Computed values

wurtzite AlN [P63mc]; GW (G0W0 from PBE); calculated minimum vertical band gap 5.771 eV [lab value: band gap = 6.28 eV]
Al3AsNP [P3m1], +1% equibiaxial strain in (0001); DFT-r2SCAN (remark: without LO-TO splitting); maximum zone-center phonon frequency (no LO-TO splitting) 694 1/cm
Zr3Mo2N5 [R-3m], at 2 GPa; DFT-PBE; density of states within about 0.2 eV of the Fermi energy 0.480 states/eV per atom
Ge5HfN8 [I-4]; PET-OMat-S (machine-learned potential); min. optical phonon freq. at Γ (imag. as negative) 54.31 1/cm
As2LuPZn3 [P-6m2], -1% strain applied along the [0001] axis; PBE0@PBE; calculated energy band gap 2.23 eV
MoS2 (moly disulfide), 2D slab, at the lattice parameters of MoSe2; DFT (LDA); ionization potential 5.74 eV
H2NiO2, 2D slab; DFT-r2SCAN; ionization potential 2.85 eV
Ba2TiRuO6 [Fm-3m]; SevenNet-l3i5 (machine-learned potential); mean atomic volume 13.2 Å³ per atom
BCOSc, 2D slab; DFT-PBE (remark: without LO-TO splitting); maximum zone-center phonon frequency (no LO-TO splitting) 718 1/cm
RuRhAl [P3m1]; MACE-MPA-0 (machine-learned potential); min. optical phonon freq. at Γ (imag. as negative) 104.5 1/cm
CoIrNi2Si8 [P4mm]; PET-OMat-S (machine-learned potential); min. optical phonon freq. at Γ (imag. as negative) 82.03 1/cm
In4Te2SeS [P3m1]; PET-OMat-S+D3(BJ) (machine-learned potential) (remark: without LO-TO splitting); maximum zone-center phonon frequency (no LO-TO splitting) 234 1/cm